Calculated properties

optB88-vdW//r²SCAN+rVV10 run on amorphous RuO2 film on Ru(0001) bearing 3.8 OH/nm² (model of the native oxide on Ru), reaction O-H* + Ru(tmm)(CO)3 → O-Ru(CO)3(tmm·H)* (Ru(tmm)(CO)3 = tricarbonyl(trimethylenemethane)ruthenium), lateral cell area: 1.57 nm² (remark: not checked against measurements; its electronic state is in doubt; one patch of a glass that a learned potential made) finished: E(adsorbed products) − E(separated reactants) = -1.41 eV
HSE06-D3(BJ)//r²SCAN+rVV10 run on amorphous SiO2 surface bearing 4.1 OH groups per nm², reaction O-H* + MoOCl4 → O-MoOCl3* + HCl at a full inhibitor layer of acetic acid (bound by AcOH + OH* → C2H3O2* + H2O; 3.4 per nm²), lateral cell area: 1.45 nm² (remark: not checked against measurements; one patch of a glass that a learned potential made; the slab has a lower form) finished: E(adsorbed products) − E(separated reactants) = 0.17 eV
r²SCAN+rVV10 run on Mo(110) with its terrace covered by 3.6 F per nm², etch step *MoF4 + *F → MoF5(g) (the Mo is an adatom, and takes F from the terrace), lateral cell area of 1.12 nm² (remark: not checked against measurements) finished: energy of reaction to the adsorbed products, desorption energy not included = 0.79 eV
optB88-vdW//r²SCAN+rVV10 run on clean Ru(0001), reaction TiCl4 → TiCl4* (between the inhibitors) at a full inhibitor layer of butanethiol (bound by BuSH → C4H9S* + ½ H2; 5.7 per nm²), less one molecule per cell,, lateral cell area: 1.57 nm² (remark: not checked against measurements; the inhibitors move aside, over an unknown barrier) finished: E(adsorbed products) − E(separated reactants) = -1.75 eV
rev-vdW-DF2 run on SiHCl3(a) → SiCl3(a) + H(a) on the Rh(111) facet (remark: not checked against measurements) finished: ΔEr (each adsorbed species calculated separately) = -1.79 eV
r²SCAN+rVV10//rev-vdW-DF2 run on dissociation of adsorbed SiH3Br into adsorbed SiH2Br and adsorbed H on the Si-terminated (021) surface of C49-TiSi2 (indexed with a < c < b) (remark: not checked against measurements) finished: ΔEr (each adsorbed species calculated separately) = -1.29 eV
RPBE//rev-vdW-DF2 run on surface decomposition of SiClF2* to SiClF* + F* on the Si termination of tetragonal-phase WSi2(112) (remark: not checked against measurements) finished: ΔEr (each adsorbed species calculated separately) = 0.01 eV
RPBE//r²SCAN+rVV10 run on amorphous HfO2 with 6.7 F per nm², etch step *HfF4 + HCl(g) → *HfF4-Cl + H (on 1 O) (HCl splitting its H-Cl bond), at a site where one Hf atom starts bonded to O at 1.96, O at 2.03, O at 2.03, F at 2.16, F at 2.18, F at 2.25, F at 2.43 Å, 1.19 nm² cell (remark: not checked against measurements; one patch of a glass that a learned potential made; one site of one small amorphous model; other bonds change too; the product isn't quite the equation's; the surface is metastable, as it has a lower form) finished: energy of reaction, separated reactants to product = -0.50 eV
rev-vdW-DF2 run on elementary step SiClCH2CHCH2* + * → SiCH2CHCH2* + Cl* on CoSi2(111) with Si termination (remark: not checked against measurements) finished: ΔEr (each adsorbed species calculated separately) = 0.17 eV
HSE06-D3(BJ)//r²SCAN+rVV10 with a ωB97M-V cluster correction run on (0001)-oriented β-Si3N4 covered by NH2 and NH species at respective areal densities of 6.0 and 6.0 per nm², etch step (*N)2(*NH)SiBr + HF(g) → (*N)2SiBrF···*NH2 (HF adding across the Si-N back bond (to *NH)), periodic slab with a lateral area of 1.50 nm² (remark: not checked against measurements; other bonds change too; the product isn't quite the equation's) finished: relative energy of the product (separated reactants = 0) = -0.84 eV
optB88-vdW//rev-vdW-DF2 run on AlHF2* → AlHF* + F* on Al/Rh-terminated RhAl(110) (remark: this method puts whole depositions too far uphill; a bond is so stretched that an adsorbate may be little more than its pieces) finished: ΔEr (each adsorbed species calculated separately) = 0.83 eV
RPBE//rev-vdW-DF2 run on the reaction Ir(CH2CHCH2)3* + O* → Ir(CH2CHCH2)2(CH2CCH2)* + OH* on Ir(111) (remark: this method puts whole depositions too far uphill) finished: ΔEr (each adsorbed species calculated separately) = -1.53 eV
optB88-vdW//rev-vdW-DF2 run on surface reaction CH2CH_ads → CH2_ads + CH_ads at the Al/Ni-terminated (110) surface of NiAl (remark: not checked against measurements) finished: ΔEr (each adsorbed species calculated separately) = 0.54 eV
r²SCAN on r²SCAN+rVV10 geometries run on amorphous SiC:H with a hydrogen content of 42 at.% (simulation cell Si40C44H60), reaction Si-CH3 + HCl → Si-Cl + CH4 of one molecule with one Si-CH3 bond, at one 1.88 Å bond picked for a low transition state and as typical, with the attacked Si bonded to 4 C, and the leaving C to 3 H and 1 Si at angles of 106°, 108° and 120° to the bond (remark: the same calculation in r2SCAN+rVV10 missed its lab check on reaction energies; the glass is a bond-switching model) finished: E(reacted glass) + E(gas-phase by-product) − E(pristine glass) − E(gas-phase reactant) = -1.30 eV
rev-vdW-DF2 run on Ti(NH2)Br4* → Ti(NH)Br4* + H* on N/Ti-terminated TiN(100) (remark: this method puts whole depositions too far uphill) finished: ΔEr (each adsorbed species calculated separately) = 0.83 eV
r²SCAN+rVV10 run on Si(001)-(2×1):H at an in-plane strain of +1.5%, reaction H* + H* → H2(g) (recombinative desorption; both atoms leave one Si atom) with both atoms from the first of two neighbouring top atoms that aren't dimerised (SiH-H and SiH-H), 2.44 nm² slab cell (remark: not checked against measurements) finished: reaction energy to the separated products = 1.79 eV, E_rxn, adsorbed final state, no desorption = 1.93 eV
rev-vdW-DF2 run on surface reaction Al(CH3)3_ads → Al(CH3)2_ads + CH3_ads at the Al/Ir-terminated (110) surface of IrAl (remark: this method puts whole depositions too far uphill; a bond is so stretched that an adsorbate may be little more than its pieces) finished: ΔEr (each adsorbed species calculated separately) = -0.26 eV
r²SCAN+rVV10 run on amorphous Al2O3 surface bearing 7.2 OH groups per nm², reaction MoCl5 → MoCl4* + Cl* at a full inhibitor layer of acetic acid (bound by AcOH + OH* → C2H3O2* + H2O; 5.4 per nm²), less one molecule per cell,, lateral cell area: 1.11 nm² (remark: not checked against measurements; one patch of a glass that a learned potential made; the reference layer relaxed to a lower form; the slab has a lower form) finished: E(adsorbed products) − E(separated reactants) = 1.33 eV
r²SCAN+rVV10//rev-vdW-DF2 run on surface reaction Ti(N(CH3)2)2Cl2(ads) + AlH(CH3)2(ads) → Ti(N(CH3)2)2Cl(ads) + AlH(CH3)2Cl(ads) on aluminum-terminated γ-TiAl(110) (remark: this method puts whole depositions too far uphill; a bond is so stretched that an adsorbate may be little more than its pieces; the slab's lower magnetic state isn't used) finished: ΔEr (each adsorbed species calculated separately) = 0.06 eV
rev-vdW-DF2 run on reaction AlCpI* → Al(Cp)* + I* on Al-terminated θ-CuAl2(001) (remark: this method puts whole depositions too far uphill) finished: ΔEr (each adsorbed species calculated separately) = 0.12 eV
optB88-vdW//r²SCAN+rVV10 run on bare W(110), reaction HfCp(NMe2)3 → C11H22HfN3* + H* (by C-H scission; HfCp(NMe2)3 = (cyclopentadienyl)tris(dimethylamido)hafnium) at a full inhibitor layer of hexafluoroacetylacetone (enol) (bound by Hhfac → C5HO2F6* + ½ H2; 2.0 per nm²), less one molecule per cell,, 1.48 nm² cell (remark: not checked against measurements) finished: E(adsorbed products) − E(separated reactants) = -2.54 eV